Calculated properties

C14 ScMn2 | vdW-DF3-opt2 (remark: in its own antiferromagnetic order) | magnetic moment 0.00 μB/atom
Sc5Ga3 (P6_3/mcm) | r2SCAN | magnetic moment 0.00 μB/atom